According to DFT-r2SCAN, a Ga atom (bonded to 4 O; 2.89 Å from the defect) at an O vacancy with one H 4.1 Å away (charge +1; as H on metal; the missing O was bonded to 3 Ga; the metals nearest to the vacant site are Ga at 2.2 Å, Ga at 2.6 Å, Ga at 2.9 Å, Ga at 3.1 Å and Ga at 3.1 Å) in In-Ga-O in the amorphous phase (In:Ga at. ratio 1:5) (remark: not checked against measurements; a learned potential made the glass; without the cell's charged background, about 0.2 eV higher per unit of positive charge; with the core hole its sign may differ) has an initial-state Ga 1s core-level shift (CLS) from the mean Ga binding energy in the defect-free film of 0.00 eV and an initial-state Ga 1s core-level binding energy shift relative to the same atom in the defect-free structure of -0.01 eV.
At the DFT-r2SCAN level, a Ga atom (bonded to 4 O; 3.80 Å from the defect) at interstitial H (charge +1; as a hydroxyl; nearest metals Zn at 2.3 Å, Zn at 2.4 Å, Zn at 2.4 Å, Zn at 2.6 Å and Ga at 3.6 Å) in Ga-Zn-O in the amorphous phase (Ga:Zn at. ratio 1:1) (remark: not checked against measurements; a learned potential made the glass; without the cell's charged background, about 0.2 eV higher per unit of positive charge; with the core hole its sign may differ) shows an initial-state Ga 1s core-level shift (CLS) from the mean Ga binding energy in the defect-free film of -0.12 eV and an initial-state Ga 1s core-level binding energy shift relative to the same atom in the defect-free structure of -0.11 eV.
According to DFT-r2SCAN, a Ga atom (neighbours O at 1.87, 1.91, 1.93, 2.09 and 2.10 Å; nearest metal Ga at 2.95 Å) in amorphous In-Ga oxide (In:Ga = 2:1) (defect-free, quenched sample 4) (remark: not checked against measurements; a learned potential made the glass) has an initial-state Ga 1s core-level shift (CLS) from the mean Ga binding energy in the defect-free film of 0.48 eV.
At the DFT-r2SCAN level, a Ga atom (neighbours O at 1.82, 1.83 and 1.84 Å; H at 1.64 Å; nearest metal In at 2.97 Å; 1.64 Å from the defect) at an O vacancy holding one H (charge -1; as H on metal; the missing O was bonded to 1 In and 3 Ga; nearest metals In at 1.5 Å, Ga at 1.7 Å, Ga at 2.1 Å, Ga at 2.7 Å and Ga at 3.0 Å) in In-Ga-O in the amorphous phase (In:Ga at. ratio 1:1) (remark: not checked against measurements; a learned potential made the glass; metals trap two of the electrons, and in HSE06 such forms are almost never as stable as charge +1; includes a lasting rearrangement of the glass; without the cell's charged background, about 0.2 eV higher per unit of positive charge; with the core hole its sign may differ) shows an initial-state Ga 1s core-level shift (CLS) from the mean Ga binding energy in the defect-free film of 0.08 eV and an initial-state Ga 1s core-level binding energy shift relative to the same atom in the defect-free structure of -0.04 eV.
According to DFT-r2SCAN, a Ga atom (bonded to 4 O; 3.82 Å from the defect) at an O vacancy with one H 4.0 Å away (charge +1; as H on metal; the missing O was bonded to 3 Ga; the metals nearest to the vacant site are Ga at 1.7 Å, Ga at 2.1 Å, Ga at 2.4 Å, Ga at 3.0 Å and Ga at 3.4 Å) in Ga-Zn-O in the amorphous phase (Ga:Zn at. ratio 5:1) (remark: not checked against measurements; a learned potential made the glass; includes a lasting rearrangement of the glass; without the cell's charged background, about 0.2 eV higher per unit of positive charge; with the core hole its sign may differ) has an initial-state Ga 1s core-level shift (CLS) from the mean Ga binding energy in the defect-free film of -0.25 eV and an initial-state Ga 1s core-level binding energy shift relative to the same atom in the defect-free structure of -0.05 eV.
According to DFT-r2SCAN, a Ga atom (bonded to 5 O; 3.90 Å from the defect) at an O vacancy (charge +2; the missing O was bonded to 3 Ga; nearest metals Ga at 2.7 Å, Ga at 2.7 Å, Ga at 3.3 Å, Zn at 3.3 Å and Ga at 3.3 Å) in Ga-Zn-O in the amorphous phase (Ga:Zn at. ratio 2:1) (remark: not checked against measurements; a learned potential made the glass; without the cell's charged background, about 0.2 eV higher per unit of positive charge; with the core hole its sign may differ) has an initial-state Ga 1s core-level shift (CLS) from the mean Ga binding energy in the defect-free film of -0.40 eV and an initial-state Ga 1s core-level binding energy shift relative to the same atom in the defect-free structure of -0.04 eV.
According to DFT-r2SCAN, a Ga atom (bonded to 5 O; 3.95 Å from the defect) at interstitial H (charge -1; as a hydroxyl; nearest metals Ga at 2.4 Å, Ga at 2.5 Å, Ga at 2.7 Å, Ga at 3.3 Å and Ga at 3.3 Å) in amorphous Ga2O3 (remark: not checked against measurements; a learned potential made the glass; metals trap two of the electrons; includes a lasting rearrangement of the glass; without the cell's charged background, about 0.2 eV higher per unit of positive charge; with the core hole its sign may differ) has an initial-state Ga 1s core-level shift (CLS) from the mean Ga binding energy in the defect-free film of -0.24 eV and an initial-state Ga 1s core-level binding energy shift relative to the same atom in the defect-free structure of -0.30 eV.
According to DFT-r2SCAN, a Ga atom (bonded to 4 O; 3.69 Å from the defect) at interstitial H (charge -1; as H on metal; nearest metals Ga at 1.6 Å, Zn at 1.8 Å, Ga at 3.1 Å, In at 3.2 Å and Ga at 3.3 Å) in amorphous In-Ga-Zn oxide (In:Ga:Zn = 1:3:2) (remark: not checked against measurements; a learned potential made the glass; usually not the lowest form at this charge; without the cell's charged background, about 0.2 eV higher per unit of positive charge; with the core hole its sign may differ) has an initial-state Ga 1s core-level shift (CLS) from the mean Ga binding energy in the defect-free film of -0.13 eV and an initial-state Ga 1s core-level binding energy shift relative to the same atom in the defect-free structure of -0.10 eV.
At the DFT-r2SCAN level, a Ga atom (bonded to 4 O; 3.59 Å from the defect) at an O vacancy holding one H (charge +1; as H on metal; the missing O was bonded to 1 In, 1 Ga and 1 Zn; nearest metals Zn at 2.0 Å, Ga at 2.0 Å, In at 2.9 Å, Ga at 3.1 Å and Ga at 3.2 Å) in a-InGaZnO (In:Ga:Zn = 1:2:1) (remark: not checked against measurements; a learned potential made the glass; without the cell's charged background, about 0.2 eV higher per unit of positive charge; with the core hole its sign may differ) shows an initial-state Ga 1s core-level shift (CLS) from the mean Ga binding energy in the defect-free film of 0.02 eV and an initial-state Ga 1s core-level binding energy shift relative to the same atom in the defect-free structure of 0.09 eV.
According to DFT-r2SCAN, a Ga atom (bonded to 4 O; 3.10 Å from the defect) at interstitial H (charge +1; as a hydroxyl; nearest metals In at 2.5 Å, In at 2.6 Å, In at 2.8 Å, In at 2.9 Å and Ga at 3.1 Å) in amorphous In-Ga-Zn oxide (In:Ga:Zn = 2:3:1) (remark: not checked against measurements; a learned potential made the glass; without the cell's charged background, about 0.2 eV higher per unit of positive charge; with the core hole its sign may differ) has an initial-state Ga 1s core-level shift (CLS) from the mean Ga binding energy in the defect-free film of -0.48 eV and an initial-state Ga 1s core-level binding energy shift relative to the same atom in the defect-free structure of 0.06 eV.
According to DFT-r2SCAN, a Ga atom (bonded to 4 O; 3.80 Å from the defect) at an O vacancy holding one H (charge +1; as H on metal; the missing O was bonded to 1 In and 2 Ga; nearest metals Ga at 1.7 Å, In at 2.0 Å, Ga at 2.6 Å, Ga at 3.3 Å and In at 3.4 Å) in In-Ga-O in the amorphous phase (In:Ga at. ratio 1:2) (remark: not checked against measurements; a learned potential made the glass; without the cell's charged background, about 0.2 eV higher per unit of positive charge; with the core hole its sign may differ) has an initial-state Ga 1s core-level shift (CLS) from the mean Ga binding energy in the defect-free film of -0.01 eV and an initial-state Ga 1s core-level binding energy shift relative to the same atom in the defect-free structure of 0.12 eV.
At the DFT-r2SCAN level, a Ga atom (bonded to 5 O; 2.92 Å from the defect) at interstitial H (charge -1; as a hydroxyl; nearest metals Ga at 2.3 Å, Ga at 2.5 Å, Ga at 2.5 Å, Ga at 2.9 Å and In at 3.3 Å) in a-InGaZnO (In:Ga:Zn = 1:4:1) (remark: not checked against measurements; a learned potential made the glass; metals trap two of the electrons, and in HSE06 such forms are almost never as stable as charge +1; includes a lasting rearrangement of the glass; without the cell's charged background, about 0.2 eV higher per unit of positive charge; with the core hole its sign may differ) shows an initial-state Ga 1s core-level shift (CLS) from the mean Ga binding energy in the defect-free film of 0.00 eV and an initial-state Ga 1s core-level binding energy shift relative to the same atom in the defect-free structure of 0.13 eV.